Computed values

## GaAl3P4 (P-43m), Co on Ga's site, an ordered alloy
r2SCAN results
remark: this charge state isn't settled
d$_{min}$(Co–P), q = 0: 2.26 Å
Co off-site displacement, q = 0: 0.00 Å

## F on O's site in amorphous Ga-Zn oxide (Ga:Zn = 1:2), at an O site originally bonded to Zn at 1.96 Å, Zn at 1.97 Å, Zn at 1.99 Å, Zn at 2.00 Å
HSE06 (relaxed in HSE06) results
remark: a learned potential made the glass; not checked against measurements; one site in one model
Fermi level, counted upwards from the conduction band minimum, at which the ion takes two electrons and parts into a neutral O vacancy and a distant ion (charge +1): 0.24 eV

## cation-codoped polar orthorhombic HfO$_2$ containing Sc (6.25% of cation sites) and P (6.25% of cation sites), stress-free, one quasi-random Hf28Sc2P2O64 cell
HSE06 results
remark: not checked against measurements
tr(ε$_∞$)/3: 4.28

## AlOF in amorphous form, ligand transfer F* + SiBr4 → Br* + SiFBr3, which hands Br to a top Al atom (originally bonded to 4 F and 2 O), 1.39 nm² cell
ωB97M-V//r2SCAN+rVV10 results
remark: r2SCAN+rVV10 missed its lab check on barriers; a lower path may exist; includes a rearrangement after desorption; one site of one small amorphous model; the barrier may be largely the molecule's release from another site; the starting site has a lower form
overall barrier including desorption (largest rise from any state to a later one): 1.34 eV

## monoclinic HfO$_2$ (P2$_1$/c), niobium-for-hafnium substitution adjacent to the oxygen self-interstitial (Nb$_\text{Hf}$–O$_\text{i}$), charge 0, spin 1/2, about C1 symmetry, nucleus: Hf with 8 O at 2.06 to 2.34 Å, 2.11 Å from the atom with the most spin
PBEsol on HSE06 geometries results
remark: this charge is never the stable one; the isotropic part lacks core polarization
A$_{iso}$(¹⁷⁷Hf): -20.8 MHz
dipolar ¹⁷⁷Hf hyperfine coupling constant T (A∥ = a$_{iso}$ + 2T): -0.51 MHz

## hydroxylated monoclinic ZrO2(-111), with 4.5 bridging OH per nm², N atom (bonded to N) of intact adsorbed N2O, coverage 0.75 per nm²
HSE06 ΔSCF on r2SCAN+rVV10 geometries results
remark: not checked against measurements; less sure, as electrons probably drifted into a level that the hole pulls down
N 1s core-level shift with respect to N bound to another N in gaseous N$_2$O: -1.40 eV

## pristine Si$_{0.5}$Ge$_{0.5}$(100) with buckled dimers in a p(2×2) arrangement, C atom (in C2H5; bonded to 3 H and C) of reacted ZnEt2 (split into C2H5Zn (on Ge) and C2H5 (on Si)), coverage 0.82 per nm²
HSE06 ΔSCF on r2SCAN+rVV10 geometries results
remark: its lab check passed, but had no case like this; one random arrangement of the alloy; other products may be lower
binding energy E$_b$ of the carbon 1s level with respect to the vacuum level of the surface without adsorbates (calibrated to one measured line): 289.38 eV

## substitutional N on the Si site with added H near the HfO$_2$/Si(001) interface, 2.1 Å into the Si from interface 1, the upper (001) face of Si against HfO2
HSE06 results
remark: one site in one model; its depth differs with its charge; not checked against measurements
hydrogen binding energy at ε$_F$ = ε$_{VBM}$(Si), taking interstitial H at a depth of 7.9 Å in Si as the reference (positive when binding is favourable): 1.91 eV

## wurtzite AlN, yttrium-for-aluminum substitution (YAl), charge +1, spin 1/2, about Cs symmetry, nucleus: Al with 4 N at 1.86 to 1.90 Å, 5.27 Å from the atom with the most spin, mean of 2 alike
DD-PBE0 on HSE06 geometries results
remark: the isotropic part lacks core polarization
isotropic component of the aluminum-27 hyperfine interaction: 2.42 MHz
²⁷Al dipolar hyperfine coupling b (A$_∥$ = a$_{iso}$ + 2b): 0.16 MHz

## β-Si$_3$N$_4$, silicon-on-nitrogen antisite adjacent to hydrogen at an interstitial site (Si$_\text{N}$–H$_\text{i}$), on the N site with 3 Si neighbours at a mean 1.74 Å, net spin 1 μB at charge -1 and 0 μB at charge -2, in a metastable form at charge -1
HSE06 results
remark: one charge is never the lowest (negative U); the pair isn't bound at some charges
generalised configuration coordinate offset ΔQ between the -1 and -2 charge states: 2.31 amu^½ Å
largest atomic displacement between the -1 and -2 charge states: 0.39 Å

## amorphous form of Ga$_2$O$_3$, O atom (bonded to 3 Ga; 3.50 Å from the defect) at an O vacancy (charge +2; the missing O was bonded to 3 Ga; nearest metals Ga at 1.8 Å, Ga at 2.1 Å, Ga at 2.4 Å, Ga at 2.8 Å and Ga at 3.3 Å)
r2SCAN results
remark: such values missed their lab check; a learned potential made the glass; the structure isn't a minimum in HSE06; includes a lasting rearrangement of the glass
¹⁷O quadrupole coupling C_Q (eQV_zz/h): 5.78 MHz
EFG tensor asymmetry: 0.73

## clean hexagonal La$_2$O$_3$(0001), Cl atom (bonded to 3 La of the surface) of reacted Si2Cl6 (split into Cl4Si2 (on La and O) and 2 × Cl (on La)), coverage 0.83 per nm²
PBEsol ΔSCF on r2SCAN+rVV10 geometries results
remark: its lab check passed, but had no case like this; other products may be lower; a little less sure, as it converged slowly
binding energy E$_b$ of the chlorine 2p3/2 level with respect to the vacuum level of the surface without adsorbates (calibrated to one measured line): 202.47 eV

## rutile SnO$_2$, gold-for-tin substitution (AuSn), net spin 0 μB at charge +1 and 1 μB at charge 0
HISS results
remark: such values missed their lab check
lattice relaxation energy in charge state +1, starting from the relaxed structure of charge state 0: 1.28 eV
Huang–Rhys factor S for relaxation in charge state +1 from the geometry of charge state 0: 21
effective vibrational energy ħΩ of the charge +1 state along the +1/0 configuration coordinate: 57 meV
lattice relaxation energy in charge state 0, starting from the relaxed structure of charge state +1: 1.32 eV
Huang–Rhys factor S for relaxation in charge state 0 from the geometry of charge state +1: 25
effective vibrational energy ħΩ of the charge 0 state along the +1/0 configuration coordinate: 49 meV

## bare Ru(0001), band of the antisymmetric deformation of CH3 bonded to three Ru (2 modes per cell) at the reacting site before the step Me* → CH2* + H* (earlier: Me is adsorbed alone), 1.0 nm² cell
rev-vdW-DF2 results
remark: not checked against measurements
infrared band strength per cell for out-of-plane polarisation: 0.0 km/mol

## H-terminated Si(100)-(2×1) (one H per dimer atom) after addition of 3.4 HCl per nm², recoil ejection of H from the surface, kick along the outward normal to the H atom, which has 1 H-Si bond to the surface and lies 2.10 Å below the highest atom, 1.18 nm² cell at 0 K
r2SCAN results
remark: this method missed its lab check on differences between elements' cohesive energies
unrelaxed removal energy of neutral H (all atoms fixed): 3.50 eV

## the aqueous cleavage of the Hf-O bond of Hf(OH)3-OHf(OH)3 (a cluster model of HfO2) by oxalic acid, 3 further explicit waters, etchant at 1 mol/L, a path on which the metal first binds the new group
ωB97M-V/C-PCM//B3LYP-D4 results
remark: this method missed its lab check; in ωB97M-V/SMD it lies below a neighboring minimum, so is no barrier from that side; includes the metal's uptake of water; the metal may hold too few waters; forms with a further bridge, which can be much lower, were left out
Gibbs free energy of the first transition state (Hf-O bond formation) relative to the separated reactants at 25 °C: -130.4 kJ/mol

## amorphous In-Ga-O with In:Ga = 1:5, O atom (of a hydroxyl; neighbours Ga at 2.10 Å (which has 6 O), In at 2.13 Å (6 O), In at 2.33 Å (5 O); H at 0.980 Å; 0.98 Å from the defect) at interstitial H (charge +1; as a hydroxyl; nearest metals Ga at 2.3 Å, In at 2.4 Å, Ga at 2.5 Å, In at 2.7 Å and Ga at 2.8 Å)
r2SCAN results
remark: not checked against measurements; a learned potential made the glass; without the cell's charged background, about 0.2 eV higher per unit of positive charge; with the core hole its sign may differ
O 1s BE shift (initial state only) vs. mean O BE of the defect-free film: 0.82 eV
initial-state contribution to the O 1s binding energy shift, referenced to the same atom with no defect present: 1.73 eV

## amorphous Ga-Zn-O with Ga:Zn = 2:1, O atom (bonded to 1 Ga and 2 Zn; 3.01 Å from the defect) at an O vacancy with one H 2.0 Å away (charge -1; as H on metal; the missing O was bonded to 2 Ga and 2 Zn; the metals nearest to the vacant site are Ga at 1.5 Å, Zn at 1.6 Å, Ga at 2.0 Å, Zn at 2.7 Å and Zn at 2.8 Å)
r2SCAN results
remark: such values missed their lab check; a learned potential made the glass; metals trap two of the electrons
¹⁷O quadrupole coupling C_Q (eQV_zz/h): 5.74 MHz
EFG tensor asymmetry: 0.48

## pristine Cu(100), surface Cu atom (bonded to 8 Cu, and to C of the adsorbate; 0.1 Å above the adsorbate-free surface's top heavy atom) beside intact adsorbed acetylacetone (enol), coverage 0.99 per nm²
r2SCAN on r2SCAN+rVV10 geometries results
atoms-in-molecules (AIM) charge on Cu in the ground state: 0.10 e
final-state Bader charge of Cu, including the core-hole charge: 0.57 e

## clean rutile GeO$_2$(110), ordered monolayer of the carboxylic acid C11H5F17O2 (R-COOH → RCOO* + H*, R = 1H,1H,2H,2H-perfluorodecyl, H* on a surface anion), 2.24 molecules per nm², 2 per cell
r2SCAN+rVV10 on rev-vdW-DF2 geometries results
remark: this kind of calculation missed its lab check; sensitive to the slab's thickness; such changes were mostly too negative
change in work function after coating, taken as the vacuum-level step with band bending neglected: -1.87 eV

## added oxygen atom in amorphous Ti$_{35}$Al$_{15}$N$_{50}$, mean over cells, without zero-point energy
PBEsol on rescaled r2SCAN geometries results
remark: not checked against measurements; the glass itself settled at a saddle, which makes this unsure; one hop may have a higher saddle; leaves out a cell with no converged saddle; for H in metallic glasses such barriers are mostly above the measured ones; a learned potential made the glass
energy barrier to permeation per permeating atom measured from gas-phase O$_2$ (S = 1): -1.75 eV

## elementary step SiH$_3$N(CH$_3$)$_2$* → N(CH$_3$)$_2$* + SiH$_3$* on the Si-terminated C54-TiSi$_2$(111) slab bearing 8.8 Br per nm², 1.36 nm² cell
optB88-vdW//rev-vdW-DF2 results
remark: the same calculation in rev-vdW-DF2 missed its lab check on clean surfaces' barriers; the layer has a lower arrangement that the search missed; the surface itself rearranges; the layer rearranges into a higher form than its reference, and a lower one may exist; the search may have missed a lower arrangement of the layer; may include a further rebuilding of the surface; the layer is metastable; only an estimate, as no saddle converged
E$_{TS}$ − E(gas-phase reactant): 1.74 eV

## amorphous InGaZnO_x (In/Ga/Zn molar ratio 3/2/1), O atom (bonded to 2 In and 1 Ga; 3.17 Å from the defect) at an O vacancy (charge +2; the missing O was bonded to 3 In and 1 Ga; nearest metals In at 2.3 Å, In at 2.4 Å, Ga at 2.4 Å, In at 2.5 Å and Ga at 3.7 Å)
LAK on r2SCAN geometries results
remark: such values missed their lab check; a learned potential made the glass
¹⁷O quadrupole coupling C_Q (eQV_zz/h): 4.84 MHz

## a parallel bilayer of CdI2-type CaCl2 in AbC CaB stacking, sites lettered from the bottom, anions in capitals
r2SCAN+rVV10 results
remark: not checked against measurements
relative stacking energy (AbC AbC taken as zero): 57.36 meV per unit cell
interlayer separation measured between the facing planes of atoms: 3.712 Å